DFT results

Q: What does DSH give for arsenic(III) chloride (No. 148) (at 8 GPa)?
A: The theoretical band gap is 4.70 eV.

Task: estimate the vdW-DF3-opt2 result for C6F8O4 (No. 2) (at 1.5 GPa).
Answer: theoretical E_g^dir 3.018 eV

Task: estimate the r²SCAN result for ScAgNiGa (P-6m2).
Answer: mean density of states in a window of roughly ±0.2 eV centred on E_F 0.490 states/eV per atom and total-energy difference E − E_P63mc 6.56 meV per atom

Task: estimate the LDA result for B2 IrAl (+2% uniaxial strain along [110]).
Answer: theoretical band gap 0.00 eV

Q: What does PBEsol+DMFT give for the Fe-Pt-Pd-Ni compound Fe5Pt2PdNi2 (No. 123)?
A: The largest local d moment surviving at long times in the paramagnet is 2.526 μ_B and the instantaneous d-shell moment (maximum over sites) is 2.758 μ_B.

Q: What does PBEsol give for Cs2LiOsC6N6 (No. 225)?
A: The formation energy per atom is -0.12 eV per atom.

Q: What does r²SCAN give for the Co-Ag-Ni compound Co2AgNi5 (No. 3) (-0.75% biaxial strain in the (001) plane)?
A: The a is 4.269 Å, the b lattice parameter is 5.118 Å, the cell length c is 4.342 Å, the mass per unit volume is 9.518 g/cm³, the mean nearest-neighbour (NN) spacing is 2.443 Å and the shortest Ag–neighbor distance in the first coordination shell is 2.528 Å.

Q: What does r²SCAN give for Ga2AlNAs2 (No. 156)?
A: The theoretical band gap is 0.00 eV.

Task: estimate the PBEsol result for the Ru-Mn compound Ru2Mn (No. 164) (on the lattice of Fe2Mn).
Answer: atomic orbital magnetic moment (most magnetic element) 0.018 μ_B

Task: estimate the MS-B86bl result for the Hf-Rh-Pt-Al compound Hf3Rh2PtAl3 (No. 189).
Answer: mean density of states in a window of roughly ±0.2 eV centred on E_F 0.471 states/eV per atom

Task: estimate the PET-MAD-S 1.6 (machine-learned potential) result for the Ba-Zn-Cd compound BaZnCd6 (No. 123) (+1% biaxial strain in the (110) plane).
Answer: E_strained − E_unstrained 0.989 meV per atom and average in-plane normal stress (+ tensile, − compressive) 0.599 GPa

Task: estimate the vdW-DF-cx result for ZrIrNiSn (R3m).
Answer: mean density of states in a window of roughly ±0.2 eV centred on E_F 0.772 states/eV per atom and mean Fermi velocity ⟨v_F⟩ 3.023 10⁵ m/s